Calculated properties

| formula | symmetry | system | functional | remark | result |
|---|---|---|---|---|---|
| InGaZnO$_4$ | P2/m | nitrogen atom occupying an oxygen lattice site complexed with an indium vacancy defect, Ga and Zn ordered in rows, charge -1, spin 1/2, on the In site with 6 O at a mean 2.19 Å and the O site with 1 Ga and 3 In at a mean 2.15 Å, about C1 symmetry, nucleus: In with 5 O at 2.10 to 2.27 Å and 1 N at 2.23 Å, 2.23 Å from the atom with the most spin | r²SCAN on HSE06 geometries | this charge is never the stable one | C$_Q$(¹¹⁵In) -84.1 MHz; net spin within the atom's Voronoi cell -0.003 electrons |
| amorphous multicomponent oxide with In, Ga and Zn cations in a mole ratio of 2:3:1 | - | O atom (neighbours Ga at 1.82 Å (which has 4 O), Ga at 1.85 Å (5 O), In at 2.22 Å (6 O)), quenched, defect-free, sample ID 3, 1 eV broadening applied, energy calibrant: measured ZnO peak | LAK with a full core hole on r²SCAN geometries | not checked against measurements; a learned potential made the glass | O K-edge absorption cross section at the 1st of 2 peaks 0.94 Mb; oxygen K-edge photoabsorption cross section at peak 2 of 2 0.98 Mb |
| Ti on Mo's site in free-standing monolayer MoS2 (2H) under 2% biaxial compression | - | - | r²SCAN+rVV10 | such values missed their lab check | (1+/0) charge transition level above the VBM -0.16 eV; (1+/0) charge transition level below the CBM 2.19 eV; Fermi-level position of the +1/0 charge-state transition, with the vacuum level as zero -6.27 eV; (0/1-) charge transition level above the VBM 0.72 eV; (0/1-) charge transition level below the CBM 1.31 eV; Fermi-level position of the 0/-1 charge-state transition, with the vacuum level as zero -5.39 eV |
| MoC | P$\bar{6}$m2 | osmium atom occupying a carbon lattice site, element-rich limits at μ$_i$ = μ$_i$(pure element) or where a vacancy formation energy reaches zero, other compounds neglected | RPBE on r²SCAN geometries | not checked against measurements | defect formation energy of dissolved Os, Mo-rich chemical potentials, bulk Os reference 6.80 eV; defect formation energy of dissolved Os, C-rich chemical potentials, bulk Os reference 7.17 eV |